Calculated properties

Ti2GeAs3 (P-4m2) was studied in DFT-PBEsol, where its formation enthalpy equals -0.7 eV per atom.